{"compound": "otherwise clean Ge(001)-2×1 with an in-plane strain of −1.5%", "system": "reaction SiH2Cl* → SiH2* + Cl* (decomposition of an adsorbed fragment; the group's Cl moves to a surface Ge atom that is three or more bonds from its site, and its Si atom bonds to a surface Ge atom that is two bonds from its site) at the two atoms of one dimer (Ge-SiH2Cl and Ge-Cl), lateral cell area of 2.48 nm²", "method": "transition-state theory on rev-vdW-DF2//r2SCAN+rVV10", "remark": "r2SCAN+rVV10 missed its lab check on barriers; a state with two lone dangling bonds may have a lower, spin-polarized form; the reference surface relaxed to a lower form", "log10 of the rate constant of crossing the barrier in s⁻¹ (300 °C)": 3.8, "log10 of the rate constant of crossing the barrier in s⁻¹ (400 °C)": 5.1, "log10 of the rate constant of crossing the barrier in s⁻¹ (500 °C)": 6.1}
{"compound": "amorphous SiO2 with 4.1 OH/nm²", "system": "reaction O-H* + O-GeH3* → (O)2GeH2* + H2 (later ligand exchange; following O-H* + Ge2H6 → O-GeH3* + GeH4; the grafted Ge is bonded to one O of the surface; GeH3 = germyl), lateral cell area of 1.45 nm²", "method": "transition-state theory on ωB97M-V//r2SCAN+rVV10 with a CCSD(T) cluster correction", "remark": "r2SCAN+rVV10 missed its lab check on barriers; may be largely strain; one patch of a glass that a learned potential made", "log10 of the rate constant of crossing the barrier in s⁻¹ (100 °C)": -17.9, "log10 of the rate constant of crossing the barrier in s⁻¹ (200 °C)": -11.7, "log10 of the rate constant of crossing the barrier in s⁻¹ (300 °C)": -7.6, "log10 of the rate constant of crossing the barrier in s⁻¹ (400 °C)": -4.8}
{"compound": "TiN(100) clean surface", "system": "reaction SiHCl3 → SiHCl2* + Cl* (dissociative adsorption), lateral cell area of 1.16 nm²", "method": "transition-state theory on r2SCAN+rVV10", "remark": "this method missed its lab check on barriers", "log10 of the rate constant of crossing the barrier in s⁻¹ (from the adsorbed state, 100 °C)": 7.9, "log10 of the rate constant of crossing the barrier in s⁻¹ (from the adsorbed state, 200 °C)": 9.1, "log10 of the rate constant of crossing the barrier in s⁻¹ (from the adsorbed state, 300 °C)": 9.8, "log10 of the rate constant of crossing the barrier in s⁻¹ (from the adsorbed state, 400 °C)": 10.3}
{"compound": "otherwise H-covered InN(0001)", "system": "reaction OH* + H* → O* + H2(g) (elimination from an adsorbed fragment; the group's H leaves with the other site's H) at two neighbouring top atoms (In-OH and In-H), H on three top atoms in four, 1.30 nm² cell", "method": "transition-state theory on HSE06-D3(BJ)//r2SCAN+rVV10", "remark": "not checked against measurements; the surface rearranged as it relaxed", "log10 of the rate constant of crossing the barrier in s⁻¹ (400 °C)": 2.2, "log10 of the rate constant of crossing the barrier in s⁻¹ (550 °C)": 4.1, "log10 of the rate constant of crossing the barrier in s⁻¹ (700 °C)": 5.4}
{"compound": "β-Si3N4(0001) with 6.0 NH2 and 6.0 NH per nm²", "system": "reaction N-H* + BMe3 → N-BMe2* + CH4 (first ligand exchange), 1.50 nm² cell", "method": "transition-state theory on rev-vdW-DF2//r2SCAN+rVV10", "remark": "r2SCAN+rVV10 missed its lab check on barriers", "log10 of the rate constant of crossing the barrier in s⁻¹ (from the adsorbed state, 300 °C)": 1.4, "log10 of the rate constant of crossing the barrier in s⁻¹ (from the adsorbed state, 400 °C)": 3.2}
{"compound": "hydroxylated hexagonal La2O3(0001), with 10.0 OH per nm²", "system": "reaction O-H* + HfCp(NMe2)3 → O-Hf(C5H5)(NMe2)2* + HNMe2 (first ligand exchange), lateral cell size 1.20 nm²", "method": "transition-state theory on rev-vdW-DF2//r2SCAN+rVV10", "remark": "r2SCAN+rVV10 missed its lab check on barriers", "log10 of the rate constant of crossing the barrier in s⁻¹ (from the adsorbed state, 100 °C)": 11.0, "log10 of the rate constant of crossing the barrier in s⁻¹ (from the adsorbed state, 200 °C)": 11.4, "log10 of the rate constant of crossing the barrier in s⁻¹ (from the adsorbed state, 300 °C)": 11.8, "log10 of the rate constant of crossing the barrier in s⁻¹ (from the adsorbed state, 400 °C)": 12.0}
{"compound": "(100) surface of Si0.5Ge0.5 whose dimers each carry OH on silicon and H on germanium, on alternate sides of the row", "system": "etch step (*Ge)2(*GeH)Si(OH) + H2O(g) + H2O(g) → (*Ge)(*GeH)Si(OH)2 + *GeH + H2O(g) (H2O breaking the Si-Ge back bond, with a second H2O as the proton's relay), Si site with initial bond lengths Si-O 1.66 Å and Si-Ge 2.39, 2.39, 2.46 Å, breaking the 2.39 Å bond, 1.22 nm² cell", "method": "transition-state theory on HSE06-D3(BJ)//r2SCAN+rVV10 with a ωB97M-V cluster correction", "remark": "r2SCAN+rVV10 missed its lab check on barriers; one random arrangement of the alloy", "log10 of the rate constant of crossing the barrier in s⁻¹ (from the adsorbed state, 25 °C)": -15.7, "log10 of the rate constant of crossing the barrier in s⁻¹ (from the adsorbed state, 250 °C)": -4.1, "log10 of the rate constant of crossing the barrier in s⁻¹ (from the adsorbed state, 600 °C)": 2.0}
{"compound": "RuAl(110) with 1.0 Br per nm² on the terrace", "system": "etch step *Ru + *Br → RuBr(g) (the Ru is an adatom, and takes Br from the terrace), A = 1.00 nm² per surface cell", "method": "transition-state theory on r2SCAN+rVV10", "remark": "not checked against measurements; r2SCAN+rVV10's magnetism here may be an artefact; the products lie above the transition state", "log10 of the rate constant of crossing the barrier in s⁻¹ (25 °C)": 9.4, "log10 of the rate constant of crossing the barrier in s⁻¹ (250 °C)": 10.7, "log10 of the rate constant of crossing the barrier in s⁻¹ (600 °C)": 11.4}
{"compound": "H-covered AlN(000-1)", "system": "reaction Mg(C5H5)2(g) + H* → MgC5H5* + C5H6(g) (exchange with a surface group; the molecule's C atom bonds to the surface group's H atom, and the rest of the molecule stays on the surface) at a surface N atom, H on three top atoms in four, 1.00 nm² cell", "method": "transition-state theory on HSE06-D3(BJ)//r2SCAN+rVV10", "remark": "not checked against measurements; crowded by its periodic images", "log10 of the rate constant of crossing the barrier in s⁻¹ (from the adsorbed state, 1100 °C)": 8.7, "log10 of the rate constant of crossing the barrier in s⁻¹ (from the adsorbed state, 1350 °C)": 9.4, "log10 of the rate constant of crossing the barrier in s⁻¹ (from the adsorbed state, 1600 °C)": 10.0}
{"compound": "clean Si(001)-(2×1) surface, εxx = εyy = +1.5%", "system": "reaction Ge2H6(g) → GeH3* + GeH3* (dissociative adsorption; the two halves go to facing atoms of two dimer rows) at whichever two nearby dimer atoms give the lowest path (bare Si and bare Si), lateral cell area of 2.44 nm²", "method": "transition-state theory on rev-vdW-DF2//r2SCAN+rVV10", "remark": "r2SCAN+rVV10 missed its lab check on barriers; a barrierless path may exist; a spin crossing wasn't calculated; the path was followed in a higher electronic state", "log10 of the rate constant of crossing the barrier in s⁻¹ (from the adsorbed state, 400 °C)": 8.1, "log10 of the rate constant of crossing the barrier in s⁻¹ (from the adsorbed state, 600 °C)": 9.2}
{"compound": "hydroxyl-terminated α-Al2O3(0001), 15.3 bridging OH per nm²", "system": "reaction O-H* + (O)2Al(OiPr)* → (O)3Al* + iPrOH (later ligand exchange; following O-H* + AlMe2(OiPr) → O-AlMe(OiPr)* + CH4 and then O-H* + O-AlMe(OiPr)* → (O)2Al(OiPr)* + CH4; the grafted Al is bonded to two O and one OH of the surface), lateral cell area of 1.37 nm²", "method": "transition-state theory on ωB97M-V//r2SCAN+rVV10", "remark": "r2SCAN+rVV10 missed its lab check on barriers; the products lie above the transition state", "log10 of the rate constant of crossing the barrier in s⁻¹ (100 °C)": 2.9, "log10 of the rate constant of crossing the barrier in s⁻¹ (200 °C)": 5.0, "log10 of the rate constant of crossing the barrier in s⁻¹ (300 °C)": 6.4, "log10 of the rate constant of crossing the barrier in s⁻¹ (400 °C)": 7.4}